DFT results

amorphous SiO2 with 4.1 OH per nm², band of the Si-O stretch of OH bonded to Si (mixed with the motion of the slab's own bonds; bend of OH bonded to Si; the higher in wavenumber of 2 such; one mode per cell) at the reacting site after the step O-H* + O-SiH3* → (O)2SiH2* + H2 (earlier: SiH3(NiPr2) binds at O-H and loses NiPr2 as HNiPr2), 1.5 nm² cell by rev-vdW-DF2 (remark: one small patch, and a learned potential made the glass; the product may have lower forms) → average length of the stretching bonds 1.619 Å
clean Si(111)-2×2 with adatoms, band of the antisymmetric B-H stretch of BH3 bonded to Si (2 modes per cell) at the reacting site after the step B2H6(g) → BH3* + BH3(g) (at an adatom and the nearest rest atom (bare Si and bare Si)), cell area 1.5 nm² by PBEsol (remark: the product may have lower forms) → average length of the stretching bonds 1.225 Å
(0001)-oriented β-Si3N4 with 6.0 NH2 and 6.0 NH surface species per nm², band of the Si-Cl stretch of Cl bonded to Si (mixed with the torsion of NH2 bonded to Si; skeletal bend at Si bonded to two C, Cl and N; one mode per cell) at the reacting site after the step N-H* + SiMe3Cl → N-SiMe2Cl* + CH4, cell area 1.5 nm² by PBEsol (remark: the product may have lower forms) → average length of the stretching bonds 2.113 Å